Calculated properties

At the r²SCAN level, trigonal MnHfAs<sub>2</sub> in P-3m1, trigonal shows a mean density of states in a window of roughly ±0.4 eV centred on E<sub>F</sub> of 0.328 states/eV per atom, a spin polarization around the Fermi energy of 2.53 % and a largest local magnetic moment (spin contribution) of 4.125 μ_B.
According to PBEsol, F3Li2Rb in I4/mmm has a volume of 12.1 A^3/atom.
According to HISS, cubic K<sub>2</sub>TaSnO<sub>6</sub> in Fm-3m, cubic has a mean density of states in a window of roughly ±0.4 eV centred on E<sub>F</sub> of 0.418 states/eV per atom.
At the HSE06 level, the orthorhombic InSn(001) surface in Pmmn, orthorhombic (20.1 Å thick film) shows a calculated energy band gap of 0.00 eV. When bulk InSn (phase not stated) is measured, the band gap is 0 eV (a metal, no gap).
At the HSE06 level, the tetragonal Ti<sub>2</sub>GeO<sub>6</sub>(001) surface in P4<sub>2</sub>/mnm, tetragonal (4.4 Å thick film) shows a mean nearest-neighbour distance of 1.854 Å, a separation of the film's two opposite outermost atomic planes of 2.776 Å and a closest atom–atom distance of 1.843 Å.
At the r²SCAN+rVV10 level, a P-on-As substitution in rhombohedral Ba<sub>2</sub>Pt<sub>6</sub>GeAs in R-3m, rhombohedral (substitution level 1/4) shows a substitution energy of -0.88 eV.
According to WC, a Cd-on-La substitution (site 2 of 2) in alpha-La<sub>2</sub>W<sub>2</sub>O<sub>9</sub> (substitution level 1/4) has a M<sub>tot</sub> per cell of 1 μ_B and a largest local magnetic moment (spin contribution) of 0.449 μ_B.
At the r²SCAN+D3(BJ)-ATM level, a neutral S vacancy defect (site 6 of 6) in monoclinic HfSnS<sub>3</sub>Te in Cm, monoclinic (24-atom supercell) shows a mean density of states in a window of roughly ±0.4 eV centred on E<sub>F</sub> of 0.292 states/eV per atom.
At the r²SCAN level, pyrochlore lutetium pyrogermanate shows an onset of the high-absorption region (α ≥ 10/μm) of 5.537 eV, an optical reflectivity at a wavelength of 589 nm of 11.84 %, a real part of the complex refractive index at 589 nm of 2.049, an extinction coefficient at 589 nm of 0.000, a real part of the complex refractive index at 193 nm of 2.513 and an extinction coefficient at 193 nm of 0.478.
According to HSE06, the orthorhombic Ca<sub>2</sub>GeP<sub>2</sub>(100) surface in Cmc2<sub>1</sub>, orthorhombic (3.8 Å thick film) (remark: doubtful: it includes the strain energy of another functional's geometry) has a surface energy γ of 0.60 J/m2.
According to r²SCAN, rhombohedral Sc<sub>4</sub>Pd<sub>2</sub>AgIn in R-3m, rhombohedral has a unit cell dimension a of 4.788 Å and a lattice parameter c of 23.53 Å.
At the SevenNet-0 (machine-learned potential) level, triclinic Ta<sub>5</sub>Pd in P-1, triclinic shows a G<sub>H</sub> of 21.66 GPa, a Young's modulus (Voigt–Reuss–Hill average) of 62.72 GPa, a ν<sub>VRH</sub> of 0.448, a polycrystalline longitudinal sound velocity of 3.823 km s⁻¹, a transverse sound velocity v<sub>t</sub> of the polycrystalline aggregate of 1.177 km s⁻¹ and a Debye characteristic temperature from elastic data of 152.6 K.
At the PBEsol+D3(BJ) level, neutral Se on the Te site (site 1 of 2) in rhombohedral In<sub>3</sub>GaTe<sub>2</sub>Se<sub>2</sub> in R3m, rhombohedral (32-atom supercell, referenced to the pure elements) (remark: doubtful: it includes the strain energy of another functional's geometry) shows a formation enthalpy of -0.42 eV.
According to r²SCAN, a (100) film of TiSiSb (about 9 Å thick (on the ordered crystal's own axes), with Hf for the outermost Ti) has a mean density of states in a window of roughly ±0.2 eV centred on E<sub>F</sub> of 0.619 states/eV per atom.
According to PBEsol, Sc4Pt2AgCu in R-3m has a mean density of states in a window of roughly ±0.4 eV centred on E<sub>F</sub> of 0.702 states/eV per atom.
At the mBEEF level, the (100) surface of YNiSiN in P4/nmm (7.2 Å film) shows a mean density of states in a window of roughly ±0.2 eV centred on E<sub>F</sub> of 0.534 states/eV per atom.
At the HSE06 level, a C-on-N substitution in cubic Zr<sub>4</sub>N in Pm-3m, cubic (substitution level 1/8) shows a mean density of states in a window of roughly ±0.4 eV centred on E<sub>F</sub> of 0.701 states/eV per atom.
At the PBEsol level, orthorhombic MnFe<sub>2</sub>Pt<sub>4</sub>Ni<sub>4</sub> in Immm, orthorhombic shows a mean density of states in a window of roughly ±0.4 eV centred on E<sub>F</sub> of 1.138 states/eV per atom, a spin polarization around the Fermi energy of -20.99 %, a largest local magnetic moment (spin contribution) of 3.148 μ_B and a mixing enthalpy with respect to Immm Fe<sub>3</sub>Pt<sub>4</sub>Ni<sub>4</sub> and Immm Mn<sub>3</sub>Pt<sub>4</sub>Ni<sub>4</sub> of -0.956 meV per atom.
According to HSE06+D3(BJ), monoclinic PdTeI<sub>2</sub> in P2<sub>1</sub>/m, monoclinic (remark: doubtful: it includes the strain energy of another functional's geometry) has a ΔH<sub>f</sub> of -0.51 eV/atom.
According to r²SCAN+rVV10+SOC, neutral Hf on the Cu site (13-fold site) in tetragonal HfTi<sub>3</sub>Cu<sub>2</sub> in P4mm, tetragonal (24-atom supercell) has a mean density of states in a window of roughly ±0.4 eV centred on E<sub>F</sub> of 0.841 states/eV per atom.
At the PBEsol level, a Bi-on-Ge substitution (site 2 of 6) in monoclinic Ge<sub>6</sub>Si<sub>5</sub>C in Pm, monoclinic (substitution level 1/12) shows a mean density of states in a window of roughly ±0.4 eV centred on E<sub>F</sub> of 0.138 states/eV per atom.
According to r²SCAN-L, a Zr-on-Sr substitution in cubic strontium metasilicate (SrSiO<sub>3</sub>) in Pm-3m, cubic (substitution level 1/8) (remark: doubtful: the moment doesn't fit the electron count, so bands are partly filled on this k-mesh) has a calculated width of the largest electronic gap close to E<sub>F</sub> of 3.343 eV and a calculated gap between the highest occupied and lowest unoccupied levels of 0.000 eV.
At the PBEsol level, tetragonal LaTiGe in P4/nmm, tetragonal shows a mean density of states in a window of roughly ±0.2 eV centred on E<sub>F</sub> of 1.273 states/eV per atom, a spin polarization around the Fermi energy of -2.29 % and a largest local magnetic moment (spin contribution) of 0.100 μ_B.
At the PBEsol level, the cubic Cs<sub>2</sub>KIrF<sub>6</sub>(110) surface in Fm-3m, cubic (9.6 Å thick film) shows a surface energy γ of 0.36 J/m2.
At the MACE-MPA-0 (machine-learned potential) level, a neutral Pb vacancy in Sr2TiPbO6 in P21/c (40-atom cell, from the pure elements) shows a formation enthalpy of 6.30 eV.
At the SevenNet-l3i5 (machine-learned potential) level, As substituting for Al in gamma′-Ni3Al in Pm-3m (1 in 8) shows a substitution energy of 1.01 eV.
According to PBEsol, the tetragonal Pd<sub>3</sub>CuGa<sub>2</sub>(110) surface in P4/mmm, tetragonal (6.6 Å thick film) (remark: doubtful) has a mean density of states in a window of roughly ±0.2 eV centred on E<sub>F</sub> of 0.262 states/eV per atom.
At the EV93 level, the orthorhombic YAgSe<sub>2</sub>(001) surface in P2<sub>1</sub>2<sub>1</sub>2<sub>1</sub>, orthorhombic (13.6 Å thick film) shows a calculated energy band gap of 1.59 eV.
At the SevenNet-l3i5 (machine-learned potential) level, tetragonal Ti<sub>2</sub>Co in I4/mmm, tetragonal shows a ΔH<sub>f</sub> of -0.37 eV/atom.
According to PBEsol, tetragonal Hf<sub>2</sub>NiZnN in P4/nmm, tetragonal (remark: without LO-TO splitting) has a highest Γ-point phonon frequency of 571 cm⁻¹.
According to HSE06, the tetragonal Ta<sub>6</sub>WMo(100) surface in I4/mmm, tetragonal (4.6 Å thick film) has a calculated energy band gap of 0.00 eV.
According to HSE12s+SOC, a thin film exposing the (100) face of TiGeO<sub>4</sub> (with a thickness of about 9 Å, orientation given in the ordered crystal's own axes) has a calculated energy band gap of 4.50 eV.